Computed values

WxHf1−xSe2 (x = 0.75) (P63/mmc, #194), random-alloy phase by r²SCAN+rVV10 => mixing enthalpy 65.4 meV/atom, enthalpic interaction parameter 1.046 eV per shared site, spin magnetisation per atom 0.00 μB/atom, crystallographic density D_x 8.72 g/cm3, excess volume relative to Vegard's law -0.8 %